* C₆Si₅Sn in P31m: PBE elastic tensor component C13 54.94 GPa, elastic tensor component C33 480.2 GPa, elastic tensor component C44 131.8 GPa, ν (Hill average) 0.180, empirical Vickers hardness estimate 24.12 GPa, polycrystalline longitudinal elastic wave velocity v_l 10.08 km/s